Within r2SCAN+rVV10, rhombohedral Y₂SnTe₄ (R3̄m, no. 166) is found to have a density of 5.62 g/cm³, an energy above competing phases of 76 meV/atom and a cohesive energy of 4.38 eV/atom.